Computed values

| formula | symmetry | functional | density [g/cm³] | energy above competing phases [meV/atom] |
|---|---|---|---|---|
| TeSe2 | P-3m1 | r²SCAN+D4 | 5.71 | 18 |